DFT-r2SCAN run on FeCo2Al3 (space group P4/mmm), (100) surface, ending in half a plane of Al over FeCo2 finished: surface energy = 2.88 J/m²
r²SCAN+U run on BaCo3O6 (space group C2/m), (10-1) surface, ending in 3 O over BaCo3 finished: surface energy = 1.08 J/m²
DFT-r2SCAN run on Eu3Al2P4 (space group C2/c), (110) surface, ending in Eu over P finished: surface energy = 0.91 J/m²
r²SCAN+rVV10 run on AgP15 (silver phosphide) (space group P-1, #2), (1-10) facet, top layer P, then 2 P, 2 P, P and P finished: surface energy = 0.24 J/m²
DFT-r2SCAN run on FeGa2Se4 (space group P-42m), (001) surface, ending in half a plane of Fe over 2 Se finished: surface energy = 0.38 J/m²
r²SCAN+rVV10 run on O5 Pd1 Te2(110) surface (space group C2/c, #15), top layer Te (out of TeO2), then O, 2 O (out of TeO2) and Te finished: surface energy = 0.47 J/m²
DFT-r2SCAN run on MnP-type zirconium monotelluride(100) surface, top layer Te, then Zr finished: surface energy = 1.10 J/m²
DFT-r2SCAN run on Ba2IrO5 (barium iridium oxide) (space group Pnma, #62), (001) facet, top layer Ba, then O finished: surface energy = 0.47 J/m²
DFT-r2SCAN run on L21 Ni2NbAl(111) surface, top layer a half-occupied layer of Al, then Ni finished: surface energy = 2.22 J/m²
DFT-r2SCAN run on Er1 F1 S1(101) surface (space group P4/nmm, #129), top layer S, then F finished: surface energy = 1.10 J/m²
DFT-r2SCAN run on orthorhombic PtSi (space group Pnma), (011) surface, ending in Si over Pt finished: surface energy = 1.23 J/m²
r²SCAN+rVV10 run on beta-rhenium(IV) chloride(010) surface (space group P2/c, #13), top layer Cl, then Cl finished: surface energy = 0.14 J/m²
DFT-r2SCAN run on β-tungsten oxide (W10O29), (001) facet, top layer O, then O, WO, O, O, W, O and O finished: surface energy = 1.10 J/m²
DFT-r2SCAN run on intermetallic Er2Mg2Ru(103) surface (space group I4/mmm, #139), top layer a half-occupied layer of Ru, then Er finished: surface energy = 1.25 J/m²
DFT-r2SCAN run on Cu5V2O10 (copper vanadium oxide) (space group P21/c, #14), (001) facet, top layer Cu, then 2 O, CuO and CuVO finished: surface energy = 0.39 J/m²
DFT-r2SCAN run on NbRuP (niobium ruthenium phosphide) (space group Pnma, #62), (001) facet, top layer Nb, then P finished: surface energy = 2.74 J/m²
r²SCAN+rVV10 run on C9H7BrCuN3O2(103) surface (space group P-1, #2), top layer 2 H (out of C3H2), then O (out of O2NH), C2NHBr (out of C3N2HBr), a half-occupied layer of C, CN (out of C3N2HBr), ONH (out of O2NH), 3 C (out of C3H2) and CuH finished: surface energy = 0.23 J/m²
r²SCAN+rVV10 run on cubic dirubidium selenide(110) surface, top layer Rb2Se, then Rb2Se finished: surface energy = 0.30 J/m²
DFT-r2SCAN run on Rb (space group Im-3m), (100) surface, ending in Rb over Rb finished: surface energy = 0.10 J/m²
r²SCAN+U run on BaMn3(P2O7)2 (space group P21/c), (100) surface, ending in half a plane of MnO2 over O finished: surface energy = 0.89 J/m²
DFT-r2SCAN run on B2 Co9 Si4(110) surface (space group I-42m, #121), top layer a half-occupied layer of CoSi2, then 2 Co finished: surface energy = 2.41 J/m²
r²SCAN+U run on CaVO2 (calcium vanadium oxide) (space group R-3m, #166), (10-14) facet, top layer CaVO2, then CaVO2 finished: surface energy = 1.02 J/m²
DFT-r2SCAN run on trizinc divanadate(130) surface (space group Cmce, #64), top layer O (out of ZnO2), then O (out of VO), Zn, a half-occupied layer of O, V (out of VO), O, ZnO (out of ZnO2) and O finished: surface energy = 0.63 J/m²
r²SCAN+rVV10 run on K2PdSe2 (potassium palladium selenide) (space group Immm, #71), (001) facet, top layer K, then PdSe2 finished: surface energy = 0.52 J/m²
DFT-r2SCAN run on t-lanthanum orthoniobate(112) surface, top layer O, then 2 O finished: surface energy = 1.01 J/m²
r²SCAN+U run on trirutile nickel tantalate(100) surface, top layer 3 O, then NiTa2 finished: surface energy = 1.34 J/m²
DFT-r2SCAN run on Ba1 Cu1 O4(001) surface (space group P-1, #2), top layer O, then BaO finished: surface energy = 0.33 J/m²
DFT-r2SCAN run on Mg8ZnN6 (magnesium zinc nitride) (space group P63/mcm, #193), (10-10) facet, top layer Mg3N2, then Mg2ZnN2 finished: surface energy = 1.53 J/m²
r²SCAN+rVV10 run on MgCdZn2Te4 (magnesium cadmium zinc telluride) (space group I-42m, #121), (102) facet, top layer MgCdZn2Te4, then MgCdZn2Te4 finished: surface energy = 0.42 J/m²
r²SCAN+rVV10 run on TlCrTe2 (thallium chromium telluride) (space group P-3m1, #164), (10-11) facet, top layer a half-occupied layer of Te, then a half-occupied layer of Cr, a half-occupied layer of Te and Tl finished: surface energy = 0.55 J/m²
DFT-r2SCAN run on NiPt3 (space group P63/mmc), (10-10) surface, ending in NiPt over 2 Pt finished: surface energy = 1.66 J/m²
r²SCAN+rVV10 run on Ba2 Bi2 O2 Se3(010) surface (space group C2/m, #12), top layer Se (out of Ba2 Bi2 O2 Se3), then Ba2Bi2O2Se2 (out of Ba2 Bi2 O2 Se3) and Ba2 Bi2 O2 Se3 finished: surface energy = 0.69 J/m²